DFT results

- Ag$_{3}$InTiTe$_{4}$ [P-43m]: r2SCAN+rVV10 average Bader volume of Ag 25.8 Å^3, average Bader volume of In 33.5 Å^3, average Bader volume of Ti 12.4 Å^3, average Bader volume of Te 42.0 Å^3